Crystal  Symmetry  Case  Functional  Fractional contribution of the wave-like channel to κ$_{ph}$ at room temperature from the BTE using a machine-learning potential (MLP) [%]  τ$_{4ph}$⁻¹/τ$_{tot}$⁻¹ for heat-carrying phonons at room temperature (machine-learned potential, Boltzmann equation) [%]  Phonon mean free path at 50% cumulative lattice thermal conductivity at room temperature (BTE, machine-learning potential) [nm]  a-axis lattice thermal conductivity at room temperature (BTE, machine-learned potential) [W/m-K]  Lattice thermal conductivity κ$_b$ at room temperature from BTE calculations with an ML potential [W/m-K]  Lattice contribution to the c-axis thermal conductivity at room temperature from Boltzmann transport theory with a machine learning potential (MLP) [W/m-K]
LaLuSc2O6  Pmc21  temperature: 300  Boltzmann equation in PET-MAD, on a structure that the potential relaxed and DFT didn't  31.00  10.0  6.2  1.50  2.11  1.71
tetragonal SrMgAsH  P4/nmm  temperature: 300  Boltzmann equation in PET-MAD, on a structure that the potential relaxed and DFT didn't  1.35  9.2  16.9  8.94  8.94  2.42